First-principles data

We ran r²SCAN+rVV10 on CaGe5(P2Se6)3 (P1, No. 1) and found that its formation energy is -0.31 eV/atom. When K6MgCl8 (Fm-3m, No. 225) is calculated with DFT (r2SCAN), the formation energy is -2.22 eV/atom. We ran DFT (r2SCAN) on Hg2VO3 (C2/m) and found that its formation energy is -1.56 eV/atom. When TiSn2O6 (P42/mnm) is calculated with DFT (r2SCAN), the formation energy is -2.33 eV/atom. We ran DFT (r2SCAN) on Ba2Te7O16 (Cm, No. 8) and found that its formation energy is -1.39 eV/atom. We ran DFT (r2SCAN) on Mn3FePd6 (Cm) and found that its formation energy is -0.38 eV/atom. We ran DFT (r2SCAN) on TaPt2 (Cmcm, No. 63) and found that its formation energy is -0.82 eV/atom. When Pb2PoTe (I41/amd) is calculated with r²SCAN+rVV10, the formation energy is -0.41 eV/atom. When Al4Ge3O12 (C2/m, No. 12) is calculated with hybrid DFT (HSE06), the formation energy is -2.46 eV/atom. When AgInSiSe4 (I-4, No. 82) is calculated with r²SCAN+rVV10, the formation energy is -0.49 eV/atom. When MgHfAuB3 (P-3m1, No. 164) is calculated with DFT (r2SCAN), the formation energy is -0.64 eV/atom. When Ag2NiO3 (Cm) is calculated with DFT (r2SCAN), the formation energy is -0.50 eV/atom. When Tl2PbIn2S5 (Cm) is calculated with DFT (r2SCAN), the formation energy is -0.66 eV/atom. When Ca3ZnAl6O13 (R3m, No. 160) is calculated with DFT (r2SCAN), the formation energy is -3.12 eV/atom. When Fe2CoNi (Pmmm) is calculated with DFT (r2SCAN), the formation energy is -0.09 eV/atom. When CdGeN2 (Pna21) is calculated with DFT (r2SCAN), the formation energy is -0.09 eV/atom.